compound, symmetry, case, theory, remark, result
underdense amorphous InGaZnO₄ of density 5.53 g/cm³, -, "H atom (neighbours In at 1.78 Å (which has 3 O); nearest O at 2.73 and 2.77 Å) at an O vacancy holding one H (charge 0; as H on metal; the missing O was bonded to 4 In; nearest metals In at 2.1 Å, In at 2.2 Å, In at 2.6 Å, In at 2.7 Å and Ga at 3.6 Å)", HSE06 on r2SCAN geometries, not checked against measurements; a learned potential made the glass; this form is never the stable one in HSE06, A_iso(¹H) 64.7 MHz; ¹H hyperfine coupling tensor principal component (smallest in magnitude) 63.2 MHz; ¹H HFCC (intermediate-magnitude principal component) 64.1 MHz; principal ¹H hyperfine coupling constant of greatest magnitude 66.8 MHz
aqueous cleavage of the Ge-Si bond of Ge(OSiH3)3-SiH3 (a cluster model of SiGe under its native oxide) by water, -, "pure water, 3 explicit water molecules added, direct reaction, no adduct formed", ωB97M-V/C-PCM//B3LYP-D4, this method missed its lab check; ωB97M-V's barriers for Ge and SiGe are far above those from measured etch rates, "effective activation Gibbs energy at 25 °C (maximum rise above the lowest preceding minimum, reactants included) 192.7 kJ mol⁻¹; lg(k/s⁻¹) per bond from Eyring theory in pure H2O at 25 °C -21.0"
the gas-phase dissociative ionization e⁻ + SiOCl(OH) → SiO(OH) + Cl⁺ + 2 e⁻, -, -, B2GP-PLYP-D3(BJ)//ωB97X-D3(BJ), not checked against measurements, 0 K thermochemical limit for the reaction 17.31 eV
RP Sr₂TiO₄, -, "biaxially strained (001) film, ε = -1%, space group I4/mmm", HSE06 on r2SCAN+rVV10 geometries, not checked against measurements, calculated E_gap 3.62 eV
"ZrO₂(-111) (monoclinic, clean surface)", -, "Cl atom (in Cl2HSi; bonded to Si, and to Zr of the surface; one of 2 alike) of reacted SiHCl3 (split into Cl2HSi (on O and Zr) and Cl (on Zr)), surface coverage 0.75 nm⁻²", PBEsol ΔSCF on r2SCAN+rVV10 geometries, not checked against measurements; other products may be lower, Cl 2p3/2 core-level shift with respect to Si-bound Cl in gaseous SiHCl₃ -1.10 eV
β-Ga2O3, C2/m, "Cl on O's site next to Li on Ga's site, in its lowest form at each charge", r2SCAN, the supercell may bias an open shell's anisotropy; not checked against measurements, "P_min (q = 0), lowest principal value of the elastic dipole tensor P_ij (P > 0 for expansion) 8.6 eV; intermediate principal elastic dipole component, charge 0 (sign convention: positive = expansive) 10.5 eV; maximum eigenvalue of the elastic dipole tensor P_ij for q = 0 (positive = expansive) 11.2 eV"
gas-phase ion-pair formation e⁻ + CoCp(C2H4)2 → CoCp(C2H4)⁻ + C2H4⁺ + e⁻, -, -, ωB97M-V//ωB97X-D3(BJ), not checked against measurements; the double hybrid and the other functionals disagree, 0 K thermochemical limit for the reaction 10.15 eV
hafnon (hafnium silicate), -, "V(O), charge +1, spin 1/2, about Cs symmetry, nucleus: O with 1 Si at 1.66 Å and 2 Hf at 2.14 to 2.26 Å, 3.88 Å from the atom with the most spin", r2SCAN on HSE06 geometries, "this charge is never the stable one; the sign means little, as η is near 1", ¹⁷O C_Q 3.56 MHz
Co substituting for Al at the (112)[1-10] symmetric tilt grain boundary in θ-CuAl₂, -, 1.21 solute atoms/nm², RPBE, "not checked against measurements; may include another fault beside the boundary; a lower structure may exist; a lower, rearranged form isn't counted", lowest segregation energy relative to the same kind of site in bulk CuAl₂ (negative if bound) -1.20 eV
amorphous In-Ga-Zn oxide (In:Ga:Zn = 2:1:1), -, "O atom (bonded to 2 In and 1 Ga; to 2 In and 2 Ga without the defect; 3.26 Å from the defect) at an O vacancy (charge 0; the missing O was bonded to 1 In, 1 Ga and 1 Zn; nearest metals Zn at 1.5 Å, Ga at 1.7 Å, In at 2.1 Å, Ga at 2.9 Å and Zn at 3.5 Å)", r2SCAN, not checked against measurements; a learned potential made the glass; with the core hole its sign may differ, "O 1s binding energy shift without final-state effects, relative to the O average in the defect-free film -0.25 eV; ΔE_B(O 1s, initial state) with respect to the same site in the defect-free cell -0.14 eV"
prereaction complex for MoO₂Br₂(g) + SiF(OSiH₃)₃(g) → MoO₂BrF(g) + SiBr(OSiH₃)₃(g), -, singlet; second reactant: a molecular model of a fluoride; surface modeled: silica, ωB97M-V//ωB97X-D3(BJ), not checked against measurements, "H_rel (298 K, separated reactants as zero) -32.4 kJ mol⁻¹"
the reaction IrO2* → IrO* + O* on Ir(111), -, -, r2SCAN+rVV10//rev-vdW-DF2, the same calculation in rev-vdW-DF2 missed its lab check, "intrinsic activation energy of the surface step, from the adsorbed reactant 0.68 eV"